Q: What does binary-encounter-Bethe (BEB) theory on G0W0 levels//ωB97X-D3(BJ) give for gaseous Ta(vinyl)F4 (name: tetrafluoro(vinyl)tantalum) (remark: not checked against measurements)?
A: The maximum of the total ionization cross section σ_ion(E) for electron collisions is 13.3 Å² and the electron energy at the ionization cross section maximum is 98 eV.

Q: What does r2SCAN give for a Ga atom (bonded to 4 O; 2.44 Å from the defect) at interstitial H (charge -1; as a hydroxyl; nearest metals Ga at 2.4 Å, Ga at 2.4 Å, Ga at 2.6 Å, Ga at 2.9 Å and Ga at 3.0 Å) in amorphous Ga-Zn-O with Ga:Zn = 2:1 (remark: not checked against measurements; a learned potential made the glass; metals trap two of the electrons; includes a lasting rearrangement of the glass; without the cell's charged background, about 0.2 eV higher per unit of positive charge; with the core hole its sign may differ)?
A: The initial-state gallium 1s core-electron binding energy minus its mean value in the film without defects is 0.14 eV and the Ga 1s binding energy shift in the initial-state approximation, relative to the same atom without the defect is 0.11 eV.

Task: estimate the r2SCAN + harmonic transition-state theory result for Ar_i diffusion in W (Im-3m) (under 1 bar of Ar, as if the solution stayed dilute and no compound formed) (remark: not checked against measurements; the small cell strains the interstitial, raising its energy; the small cell strains the saddle, raising its energy).
Answer: log10 P (permeability in atoms/m/s, T = 100 °C) -197.8, log10 P (permeability in atoms/m/s, T = 400 °C) -103.0 and log10 P (permeability in atoms/m/s, T = 800 °C) -59.0

Task: estimate the r2SCAN result for an O atom (bonded to 1 In, 1 Ga and 1 Zn; 2.19 Å from the defect) at interstitial H (charge +1; as a hydroxyl; nearest metals Ga at 2.5 Å, Ga at 2.5 Å, Zn at 2.9 Å, In at 3.0 Å and In at 3.9 Å) in non-crystalline In–Ga–Zn oxide with [In]:[Ga]:[Zn] = 1:2:1 (remark: such values missed their lab check; a learned potential made the glass).
Answer: oxygen-17 quadrupolar coupling C_Q 4.37 MHz and EFG asymmetry parameter η 0.30

Task: estimate the ωB97X-D3(BJ) result for the post-reaction complex of the ligand exchange HfI4 + Al(C2H5)3 → Hf(C2H5)I3 + Al(C2H5)2I in the gas phase (singlet).
Answer: hafnium–iodine distance for the bond that the reaction cleaves 2.89 Å, MBO(Hf–I) for the bond broken during the reaction 0.69, aluminum–carbon distance for the bond that the reaction cleaves 5.25 Å, MBO(Al–C) for the bond broken during the reaction 0.00, Hf–C separation for the bond created by the reaction 2.17 Å and Mayer bond order of the Hf–C bond formed in the reaction 1.04

Task: estimate the transition-state theory on rev-vdW-DF2//r2SCAN+rVV10 result for the etch step Cl2(g) → Cl (on a further Si) + Cl (on a further Si), with the surface's Si-Si and Si-Si parted, and Si-H formed (the first reaction of Cl2 near the Si-Si back bond of (*Si)SiCl3; once the site has reacted with 2 HCl) on Si(111), with one H on each top Si atom (1.15 nm² cell) (remark: r2SCAN+rVV10 missed its lab check on barriers; another bond may react more easily).
Answer: log10 of the rate in s⁻¹ at which a free site reacts over the barrier with the gas at 1 Torr, 25 °C -3.0, log10 of the rate in s⁻¹ at which a free site reacts over the barrier with the gas at 1 Torr, 250 °C -0.3, log10 of the rate in s⁻¹ at which a free site reacts over the barrier with the gas at 1 Torr, 600 °C 1.3, log10 of the rate constant (s⁻¹) from the adsorbed state at 25 °C 2.8, log10 of the rate constant (s⁻¹) from the adsorbed state at 250 °C 6.9 and log10 of the rate constant (s⁻¹) from the adsorbed state at 600 °C 9.1

Q: What does LAK on r2SCAN geometries give for antimony-doped anatase TiO2 (I41/amd), 6.25% Ti-site substitution, 1.8×10²¹ cm⁻³ (periodic array of neutral dopants, at the undoped r2SCAN lattice, no spin-orbit coupling) (remark: not checked against measurements)?
A: The EF relative to the CB edge (undoped host, rigid bands, equal number of added electrons) is 0.437 eV and the density of states at the Fermi energy for a rigid-band model of the pristine host with equal electron density is 8.8e+21 per eV per cm³.

Q: What does r2SCAN with semicore states give for a Zn atom (bonded to 5 O at 1.86 to 2.39 Å) in amorphous In-Zn-O with In:Zn = 2:1 (defect-free, quenched sample 7) (remark: such values missed their lab check; a learned potential made the glass)?
A: The nuclear quadrupole coupling constant C_Q of ⁶⁷Zn is -31.5 MHz.

Task: estimate the r2SCAN result for the hydrogen interstitial next to the hydrogen interstitial in ZnTe (F-43m) (charge 0, nearly D2d symmetry, local vibrational mode: the 4th highest of 4, a hindered rotation of H2, far from harmonic, degenerate, in a phonon gap).
Answer: KE(H)/KE(mode) for one of the defect's two H atoms 0.23, mode kinetic energy fraction on the top contributor of 4 nearby Zn atoms 0.12, fraction of the mode's kinetic energy on a nearby Zn atom (2nd largest contribution among 4 such atoms) 0.10, E_kin(atom)/E_kin(mode) for the other of the two H atoms in the defect 0.10, kinetic energy fraction of the mode localized on a Te atom near the defect 0.10 and mode kinetic energy fraction on the 3rd-largest contributor of 4 nearby Zn atoms 0.08

Task: estimate the r2SCAN result for an O atom (bonded to 3 Ga; to 4 Ga without the defect; 3.97 Å from the defect) at interstitial H (charge +1; as a hydroxyl; nearest metals Ga at 2.4 Å, Ga at 2.5 Å, Ga at 2.7 Å, Ga at 3.0 Å and Ga at 3.5 Å) in amorphous Ga2O3 (a-Ga2O3) (remark: such values missed their lab check; a learned potential made the glass; includes a lasting rearrangement of the glass).
Answer: oxygen-17 quadrupolar coupling C_Q 5.32 MHz and EFG asymmetry parameter η 0.34

Q: What does RPBE ΔSCF on r2SCAN+rVV10 geometries give for a C atom (bonded to 3 H and C; one of 4 alike) of intact adsorbed Hf(NEtMe)4 on uncovered (110) face of molybdenum (coverage 0.65 per nm²) (remark: not checked against measurements; a charge-transfer final state, so the main line may lie higher)?
A: The core-level C 1s binding-energy shift (relative to C bonded to 3 H and C in gaseous Hf(NEtMe)4, after adding the adsorbate-free surface's work function) is -0.19 eV.

Q: What does r2SCAN+rVV10 give for the manganese interstitial in Te-I (remark: a lower state may be missing)?
A: The unpaired electron count at charge +2 is 5, the unpaired electron count at charge +1 is 4, the Mn site-projected magnetic moment inside the PAW augmentation sphere, defect charge +2 is 4.20 Bohr magnetons and the Mn site-projected magnetic moment inside the PAW augmentation sphere, defect charge +1 is 3.95 Bohr magnetons.

Q: What does r2SCAN on HSE06 geometries give for yttrium substituting for tin in cassiterite (SnO2) (charge +1, spin 1, about C2v symmetry, nucleus: O with 2 Sn at 2.16 Å and 1 Y at 2.40 Å, with the most spin, mean of 2 alike)?
A: The ¹⁷O quadrupole coupling constant is -10.8 MHz and the ∫(ρ↑ − ρ↓) dV over the atom's Voronoi cell is 0.741 electrons.

Task: estimate the TASK on r2SCAN geometries result for P-4m2 GaAlAs2 doped with 1.4×10²¹ cm⁻³ S (6.25% of the As sites) (ordered alloy, periodic array of neutral dopants, at the undoped r2SCAN lattice, no spin-orbit coupling) (remark: not checked against measurements; the sampled k-points may miss some valleys).
Answer: Fermi energy measured from the bottom of the conduction band 0.548 eV

Q: What does r2SCAN give for carbon substituting for nitrogen next to the hydrogen interstitial in β-Si3N4 (on the N site with 3 Si neighbours at a mean 1.74 Å, net spin 1 μB at charge -1 and 0 μB at charge -2, in a metastable form at charge -2) (remark: one charge is never the lowest (negative U); the pair isn't bound at some charges; from an extrapolated curve; such barriers missed their lab check, and real ones can be far lower)?
A: The activation barrier for capture of an electron at charge -1, Marcus model is 0.31 eV, the classical activation energy for hole capture at charge -2, from the CC diagram is 1.58 eV and the Marcus hole-capture barrier, q = -2 is 1.48 eV.

Task: estimate the HSE06-D3(BJ)//r2SCAN+rVV10 result for the reaction H2(g) + CH3* → H* + CH4(g) (exchange with a surface group; the molecule's H atom bonds to the surface group's C atom, and the rest of the molecule stays on the surface) at a surface In atom on otherwise clean InAs(110) (a neighbouring As bears H, 1.57 nm² cell) (remark: not checked against measurements).
Answer: transition-state energy relative to the adsorbed state 1.35 eV, transition-state energy relative to the separated reactants 1.23 eV, Eb,rev referenced to the adsorbed products 1.59 eV and overall energy barrier including desorption (largest rise from any state to a later one) 1.35 eV

Task: estimate the transition-state theory with Eckart tunneling on ωB97M-V//ωB97X-D3(BJ) result for the gas-phase oxidative addition TaHCp2 + Si2H6 → TaH(SiH3)2Cp2 (remark: this method missed its lab check on rates; spin-contaminated; needs a change of spin, so may be far slower; may be far slower at low pressure; strong spin-orbit coupling is left out).
Answer: log10 of the ratio of the singlet-path reaction rate to the collision rate at 100 °C in the high-pressure limit -10.2, log10 of the ratio of the singlet-path reaction rate to the collision rate at 200 °C in the high-pressure limit -9.3, log10 of the ratio of the singlet-path reaction rate to the collision rate at 300 °C in the high-pressure limit -8.7 and log10 of the ratio of the singlet-path reaction rate to the collision rate at 400 °C in the high-pressure limit -8.2

Task: estimate the RPBE//r2SCAN+rVV10 result for the etch step HCl(g) → Cl (on 1 Y) + H (on 1 O) (HCl splitting its H-Cl bond, starting over Y and O) on F-terminated bixbyite Y2O3(111) (9.3 F nm⁻²) (1.94 nm² cell) (remark: not checked against measurements; the surface has many forms, and lower ones may exist).
Answer: reaction energy referenced to the separated reactants -0.95 eV

Task: estimate the ωB97M-V/SMD//B3LYP-D4 result for the first intermediate in the aqueous cleavage of the Si-Si bond of SiH(OH)2-SiH3 (a cluster model of silicon) by HF2⁻ with NH4⁺ (3 further explicit waters, etchant at 1 mol/L, its parts already together, associative path; at this point: adduct).
Answer: Wiberg bond index of the Si–Si bond to the leaving group 0.90, charge of the central Si in Knizia's intrinsic atomic orbital scheme 1.28 e, leaving-silicon IAO charge 0.27 e and Wiberg index of the Si–F bond just formed 0.42

Task: estimate the B3LYP-D4/C-PCM with no outer waters result for the neutral complex [WO(H2PO4)(OH)2(H2O)2] in water (distorted octahedral, doublet, ligand bound by 1 phosphoryl O, protonated at phosphoryl O ×2; ligand, in any protonation state: phosphate).
Answer: oxygen–hydrogen bond length for the most positive hydrogen 0.974 Å, zero-point energy 312.0 kJ mol⁻¹ and CN_W 6

Task: estimate the r2SCAN on HSE06 geometries result for cadmium substituting for silicon in zinc-blende Si0.5Ge0.5 (an ordered alloy, charge 0, spin 1, about C3v symmetry, nucleus: Si with 4 Ge at 2.36 to 2.41 Å, 2.36 Å from the atom with the most spin, mean of 3 alike) (remark: the ground state is unsure; probably depends on the cell's size; the isotropic part lacks core polarization).
Answer: isotropic ²⁹Si hyperfine parameter A_iso 2.05 MHz and axial component b of the ²⁹Si hyperfine tensor (A∥ = a + 2b) -0.64 MHz

Q: What does ωB97M(2) with measured sublimation enthalpies and rev-vdW-DF2's formation energy of the solid give for the reaction of 5 Ti(N(CH3)2)4 with 3 Si2H6, both gaseous, to give solid Ti5Si3 plus 20 CH3NCH2, 13 H2 and 3 SiH4 in the gas phase (remark: the same calculation in ωB97M-V missed its lab check)?
A: The ΔrH(298 K) is 21.54 eV.

Task: estimate the r2SCAN ΔSCF on HSE06 geometries result for an In atom (bonded to 5 O at 2.02 to 2.20 Å; 2.9 Å from the defect's centre; 1.1 Å into the amorphous In3GaZn2O8 from the interface) at interstitial O (charge 0; 1.0 Å into the amorphous HfO2 from the interface) in a stack of amorphous HfO2 film on amorphous In3GaZn2O8 (remark: atoms' shifts narrowly missed their lab check; one small model of the interface).
Answer: EB − ⟨EB⟩ for In 3d (average taken inside the amorphous In3GaZn2O8 without the defect) -0.02 eV

Task: estimate the PBEsol on HSE06 geometries result for gallium substituting for phosphorus in zinc-blende InP (F-43m) (charge 0, spin 1, about C3v symmetry, nucleus: In with 4 P at 2.56 Å, 6.46 Å from the atom with the most spin, mean of 6 alike) (remark: the ground state is unsure).
Answer: ∫(ρ↑ − ρ↓) dV over the atom's Voronoi cell 0.014 electrons